First-principles data

With r2SCAN, we obtain for an O atom (bonded to 1 In and 2 Ga; 3.82 Å from the defect) at interstitial H (charge +1; as a hydroxyl; nearest metals Ga at 2.4 Å, Ga at 2.7 Å, Zn at 2.7 Å, Ga at 2.8 Å and Ga at 3.2 Å) in a-InGaZnO4 (remark: not checked against measurements; a learned potential made the glass; includes a lasting rearrangement of the glass; without the cell's charged background, about 0.2 eV higher per unit of positive charge; with the core hole its sign may differ) an initial-state chemical shift of the O 1s binding energy from its mean in the defect-free film of 0.46 eV and a ΔE_B(O 1s, initial state) with respect to the same site in the defect-free cell of -0.05 eV.
With r2SCAN, we obtain for an O atom (bonded to 1 In, 1 Ga and 2 Zn; 3.30 Å from the defect) at an O vacancy (charge 0; the missing O was bonded to 3 In and 1 Zn; nearest metals In at 1.8 Å, Zn at 1.8 Å, In at 2.5 Å, In at 3.1 Å and Zn at 3.6 Å) in amorphous In-Ga-Zn oxide (In:Ga:Zn = 4:2:3) (remark: not checked against measurements; a learned potential made the glass; with the core hole its sign may differ) an initial-state chemical shift of the O 1s binding energy from its mean in the defect-free film of 0.28 eV and a ΔE_B(O 1s, initial state) with respect to the same site in the defect-free cell of -0.10 eV.